DFT results

r²SCAN+rVV10 predicts that an Al(110) [Fm-3m]/MgTa2O6(101) [P42/mnm] junction (remark: this method failed a lab check: work of separation) has a work of separation of 0.92 J/m².
r²SCAN+rVV10 with HSE06 band edges predicts that Li2O(111) [Fm-3m] with a Ba3P4(110) [Fdd2] overlayer has a valence offset (film less substrate) of 2.23 eV and a conduction offset (film less substrate) of -3.37 eV.
r2SCAN predicts that Si(111) covered by MoSi2, with As segregated at the interface has an interface energy of 1.57 J/m².
r²SCAN+rVV10 with HSE06 band edges gives RbErO2(10-14) [R-3m] with a Ba2ZnSb2(110) [Ibam] overlayer (remark: 4f levels left out) a valence offset (film less substrate) of 3.27 eV and a conduction offset (film less substrate) of -1.20 eV.
r2SCAN predicts that Ru2Si on O-terminated diamond(111) has an interface energy of -2.91 J/m².
r²SCAN+rVV10 with HSE06 band edges gives CuInS2(101) [I-42d] with a ZnGeP2(101) [I-42d] overlayer, coincidence cell 2 (remark: this method missed its lab check) a valence offset (film less substrate) of 0.38 eV and a conduction offset (film less substrate) of 1.06 eV.
HSE06 with spin–orbit coupling predicts that GaAs0.375Sb0.625/GaAs0.5625Sb0.4375 on InP(001) has an electron barrier from the first layer into the second of -0.108 eV, a hole barrier from the first layer into the second of 0.151 eV, a calculated first layer's gap of 0.648 eV and a calculated second layer's gap of 0.690 eV.
r2SCAN gives Ta3Ni on top of HfSiO4 (remark: a learned potential made the glass) a work function of the parted electrode of 4.035 eV and a unrelaxed work of separation of 2.017 J/m².